When FeMo2S4 [C2/c] is calculated with r²SCAN, the C11 is 208 GPa, the C12 is 58.3 GPa, the C13 is 60.2 GPa, the C22 is 227 GPa, the C23 is 58.2 GPa and the C33 is 140 GPa.